r2SCAN+rVV10 run on unsupported (100) thin film of polar orthorhombic HfO₂ (space group Pmn21) with a thickness of 8 metal-atom layers, clean slab, indexed to a 3.4 × 5.1 × 3.8 Å bulk cell (remark: not checked against measurements) finished: average Bader charge per cation in cation layer 1 from each surface, both sides averaged = 2.57 e, average Bader charge per cation in cation layer 2 from each surface, both sides averaged = 2.66 e, average Bader charge per cation in cation layer 3 from each surface, both sides averaged = 2.65 e, average Bader charge per cation in cation layer 4 from each surface, both sides averaged = 2.66 e
r2SCAN+rVV10 run on t-Hf₀.₅Zr₀.₅O₂ (110) slab in vacuum (P42/nmc, 6 cation layers), hkl for a 3.6 × 3.6 × 5.2 Å cell, Hf/Zr planes alternating, +1 O (peroxide) per face per 26 Å² (remark: not checked against measurements; it may have no barrier to the lower form; only metastable) finished: mean cation Bader charge QB in cation layer 1 from the higher-vacuum-level side = 2.62 e, mean cation Bader charge QB in cation layer 2 from the higher-vacuum-level side = 2.68 e, mean cation Bader charge QB in cation layer 3 from the higher-vacuum-level side = 2.68 e, mean cation Bader charge QB in cation layer 4 from the higher-vacuum-level side = 2.67 e, mean cation Bader charge QB in cation layer 5 from the higher-vacuum-level side = 2.67 e, mean cation Bader charge QB in cation layer 6 from the higher-vacuum-level side = 2.62 e
r2SCAN+rVV10 run on unsupported (101) nanosheet comprising 7 cationic layers of orthorhombic Pca21-ZrO₂, polar c axis, bare surfaces (remark: not checked against measurements; it may have no barrier to the lower form; only metastable) finished: average net cation charge from Bader analysis in cation layer 1, counted from the face with positive bound charge = 2.57 e, average net cation charge from Bader analysis in cation layer 2, counted from the face with positive bound charge = 2.64 e, average net cation charge from Bader analysis in cation layer 3, counted from the face with positive bound charge = 2.67 e, average net cation charge from Bader analysis in cation layer 4, counted from the face with positive bound charge = 2.68 e, average net cation charge from Bader analysis in cation layer 5, counted from the face with positive bound charge = 2.69 e, average net cation charge from Bader analysis in cation layer 6, counted from the face with positive bound charge = 2.67 e